GeSiN2O (Pc), P substituting for N (site 1 of 4), 1 in 16 by hybrid DFT (HSE06) => substitutional energy 3.60 eV
tetradymite (Bi2Te2S) (R-3m), I substituting for Te, 1 in 14 by DFT (LDA) (remark: doubtful: it includes the strain energy of another functional's geometry) => substitutional energy -0.18 eV
Pt2S2SeTe (P3m1), Sb-on-Te substitution (Sb_Te) (site 2 of 2), 1 in 6 by MS1 (remark: doubtful: it includes the strain energy of another functional's geometry) => substitutional energy 0.16 eV
Ta4VMoC4 (P-1), Sc-on-Ta substitution (Sc_Ta) (site 2 of 2), 1 in 12 by hybrid DFT (HSE06) => substitutional energy -0.28 eV